First-principles data

MgPd9Sn2 (space group P4/mmm) by r2SCAN => resistivity × MFP, worst axis 15.3 ×10⁻¹⁶ Ω m²
BaLa5Zn6 (space group Cmmm) by r2SCAN => resistivity × MFP, worst axis 18.9 ×10⁻¹⁶ Ω m², degree of spin polarization of the current 2 %